compound	symmetry	system	functional	remark	result
ordered Hf0.5Zr0.5O2	Pc	W_Hf–Sr_Hf, modeled as an ordered alloy	hybrid DFT (HSE06)	some electrons of Sr_Hf–W_Hf(-6) may be the host's own; Sr_Hf–W_Hf(-6) may not be converged; some electrons of W_Hf(-6) may be the host's own; W_Hf(-6) may not be converged; the host may rearrange around W_Hf(-6)	pairing energy (isolated defects minus complex) for Fermi energy at the conduction band edge -0.66 eV
α-quartz silicon dioxide	P3221	F_i–C_O	PBE0	C_O–F_i can rearrange into a lower defect; F_i can rearrange into a lower defect	pairing energy (isolated defects minus complex) for (C_O–F_i)[+1] formed from C_O[+2] + F_i[−1] 4.96 eV; pairing energy (isolated defects minus complex) for (C_O–F_i)[0] formed from C_O[0] + F_i[0] 4.45 eV; pairing energy (isolated defects minus complex) for (C_O–F_i)[−1] formed from C_O[0] + F_i[−1] 0.91 eV
indium gallium zinc oxide (InGaZnO4)	P2/m	V_O–N_O, modeled as an ordered alloy	hybrid DFT (HSE06)	the host may rearrange around N_O–v_O(+7); N_O–v_O(+7) may not be converged; N_O(+5) may not be converged	pairing energy (isolated defects minus complex) for Fermi energy at the valence band edge -1.73 eV
monoclinic HfO2	P21/c	In on Hf's site next to Sn on Hf's site	hybrid DFT (HSE06)	-	pairing energy (isolated defects minus complex) for (In_Hf–Sn_Hf)[0] formed from In_Hf[0] + Sn_Hf[0] 0.04 eV; pairing energy (isolated defects minus complex) for (In_Hf–Sn_Hf)[−1] formed from In_Hf[−1] + Sn_Hf[0] 0.06 eV; pairing energy (isolated defects minus complex) for (In_Hf–Sn_Hf)[−3] formed from In_Hf[−1] + Sn_Hf[−2] -0.22 eV
anatase (titania)	-	H_i–N_O	DFT (r2SCAN)	N_O–H_i(+6) may not be converged	pairing energy (isolated defects minus complex) for (N_O–H_i)[+6] formed from N_O[+5] + H_i[+1] -0.16 eV
diamond cubic Si	Fd-3m	Te on Si's site next to interstitial C	DFT (r2SCAN)	the host may rearrange around Te_Si–C_i(0)	pairing energy (isolated defects minus complex) for (Te_Si–C_i)[0] formed from Te_Si[0] + C_i[0] 1.43 eV
monoclinic gallia	-	Ge_Ga–Ca_Ga	DFT (r2SCAN)	-	pairing energy (isolated defects minus complex) for (Ca_Ga–Ge_Ga)[+1] formed from Ca_Ga[0] + Ge_Ga[+1] 0.21 eV; pairing energy (isolated defects minus complex) for (Ca_Ga–Ge_Ga)[0] formed from Ca_Ga[−1] + Ge_Ga[+1] 0.49 eV
cadmium(II) telluride (CdTe)	-	H_i–Ag_Cd	hybrid DFT (HSE06)	-	pairing energy (isolated defects minus complex) for (Ag_Cd–H_i)[0] formed from Ag_Cd[−1] + H_i[+1] 0.69 eV
beta-trisilicon tetranitride	P63/m	O_i–Si_N	hybrid DFT (HSE06)	Si_N–O_i can rearrange into a lower defect; the host may rearrange around O_i(-2)	pairing energy (isolated defects minus complex) for Fermi energy at mid-gap 3.25 eV; pairing energy (isolated defects minus complex) for Fermi energy at the conduction band edge -0.01 eV
gallium(III) arsenide (GaAs)	-	Cu_Ga–C_As	DFT (r2SCAN)	-	pairing energy (isolated defects minus complex) for (C_As–Cu_Ga)[−1] formed from C_As[−1] + Cu_Ga[0] -0.38 eV; pairing energy (isolated defects minus complex) for (C_As–Cu_Ga)[−2] formed from C_As[−1] + Cu_Ga[−1] -0.55 eV; pairing energy (isolated defects minus complex) for (C_As–Cu_Ga)[−3] formed from C_As[−1] + Cu_Ga[−2] -0.82 eV
germanium (Ge)	-	V_Ge–B_Ge	DFT (r2SCAN)	-	pairing energy (isolated defects minus complex) for (B_Ge–V_Ge)[−1] formed from B_Ge[−1] + V_Ge[0] -0.18 eV; pairing energy (isolated defects minus complex) for (B_Ge–V_Ge)[−2] formed from B_Ge[−1] + V_Ge[−1] -0.33 eV; pairing energy (isolated defects minus complex) for (B_Ge–V_Ge)[−3] formed from B_Ge[−1] + V_Ge[−2] -0.57 eV
4H-carborundum	-	C_Si–C_Si	hybrid DFT (HSE06)	-	pairing energy (isolated defects minus complex) for Fermi energy at the valence band edge 0.29 eV; pairing energy (isolated defects minus complex) for Fermi energy at mid-gap -0.10 eV; pairing energy (isolated defects minus complex) for Fermi energy at the conduction band edge -0.10 eV; pairing energy (isolated defects minus complex) for neutral defects -0.10 eV